First-principles data

HSE06 gives a CdHg2ZnS4(100) slab in I-42m (8.6 Å thick) a mean nearest-neighbour distance of 2.352 angstrom, an extent of the slab's atomic coordinates along the surface normal of 9.025 angstrom and a separation of the closest pair of atoms of 2.263 angstrom.